Calculated properties

At the vdW-DF-C09 level, LaPdGa2Si (Imm2) (remark: doubtful: it includes the strain energy of another functional's geometry) shows a formation energy of -0.75 eV per atom.
According to r²SCAN, Ti6AlSn (P-3m1) (2 + 2 superlattice) has a formation energy of -0.32 eV per atom.